Simulation summary

Formula, Case, Functional, Remark, Mg incorporation energy from rock salt MgO with monoclinic HfO2 formed [eV per Mg], Change in vacuum-level discontinuity on dopant incorporation (surface near the dopants minus remote surface) [eV]
free-standing (-111) slab of monoclinic (P21/c) Hf0.5Zr0.5O2 with 6 cation layers, "plane-by-plane Hf–Zr alternation, no passivation, Mg_Hf ×1 and V_O ×1 per 44 Å², dopants in the second cation plane", r²SCAN+rVV10, not checked against measurements; includes a move of the O vacancy to the surface, 1.380, -0.70